| Compound | Symmetry | Functional | VRH shear modulus G [GPa] | E_Hill [GPa] | Elastic stiffness c11 [GPa] | Elastic stiffness c12 [GPa] | Elastic stiffness c13 [GPa] | Elastic stiffness c33 [GPa] |
|---|---|---|---|---|---|---|---|---|
| Co6PtNi | P4/mmm | SevenNet-0 (machine-learned potential) | 63.24 | 171.8 | 259.6 | 189.9 | 170.2 | 239.3 |